Simulation summary

compound & case & functional & remark & min. O-Zn bond distance [Å] & longest O–Zn bond [Å] & r(O_surf–Hf_ads) [Å] \\
\hline
wurtzite ZnO(10$\bar{1}$0) fluorinated to 11.9 F/nm² & surface O atom (bonded to 2 Zn, and to Hf of the adsorbate; 1.7 Å below the adsorbate-free surface's top heavy atom) beside intact adsorbed HfCl4, adsorbate coverage of 0.75 per nm² & r2SCAN+rVV10 & the surface is metastable, as it has a lower form; at best metastable, as a reacted form is lower; a bond of the surface opens & 1.89 & 1.95 & 2.08 \\